DFT results

We ran r2SCAN meta-GGA on F solute atom at the [001] symmetric tilt Σ5 (310) grain boundary in face-centred cubic Rh (one solute atom per 0.91 nm²) (remark: not checked against measurements) and found that its free surface segregation energy E_seg (bulk Rh substitutional reference, most stable site on either fracture surface, exothermic negative) is -4.18 eV.
When tricarbonyl(1,3-cyclohexadiene)ruthenium adsorbed on a full inhibitor layer of butanethiol (bound by BuSH → C4H9S* + ½ H2; 5.7 per nm²) on bare Ru(0001) (1.57 nm² cell) is calculated with rev-vdW-DF2//r2SCAN+rVV10 (remark: not checked against measurements), the non-dissociative adsorption energy (negative if bound) is -0.39 eV.
We ran r2SCAN meta-GGA on a ruthenium dopant on an indium site in Al7 In1 N8 (Cm) (an ordered alloy) (remark: this charge state isn't settled) and found that its closest ruthenium–nitrogen distance, charge state -1 is 2.05 Å and its magnitude of the Ru displacement from its lattice site for defect charge -1 is 0.25 Å.
We ran r2SCAN meta-GGA on GB diffusion of In in the Σ5 (210)[001] symmetric tilt GB of fcc Cu (remark: this method missed its lab check) and found that its In interstitial(cy) migration barrier along [001] is 1.27 eV and its In interstitial(cy) migration barrier along [12̄0] is 1.27 eV.